Calculated properties

Pt5SbSe3 [Pc] by r²SCAN → energy of formation -0.35 eV/atom
intermetallic Sc2TiNb2In [P4/mmm] by PBEsol → energy of formation -0.10 eV/atom
intermetallic Fe2CoNi3 [Cmmm] by r²SCAN → energy of formation -0.11 eV/atom
Mg4P6N12Te [I-43m] by r²SCAN → energy of formation -0.96 eV/atom
Ga3Mo4Se10S [P321] by r2SCAN+rVV10 → energy of formation -0.74 eV/atom
CaGaC3 [R-3m] by r²SCAN → energy of formation -0.29 eV/atom
Ta3Co20B6 (tantalum cobalt boride) [Fm-3m] by r²SCAN → energy of formation -0.23 eV/atom
KZnGa2P3 (potassium zinc gallium phosphide) [Ama2] by r²SCAN → energy of formation -0.48 eV/atom
KSr2V4Si2N11 [P4bm] by r²SCAN → energy of formation -1.12 eV/atom
Bi4Se5S [C2/m] by r2SCAN+rVV10 → energy of formation -0.35 eV/atom
BaMg(TeO3)2 [R-3] by r²SCAN → energy of formation -1.74 eV/atom
YTaRhIrSb2 [I2_12_12_1] by r²SCAN → energy of formation -0.90 eV/atom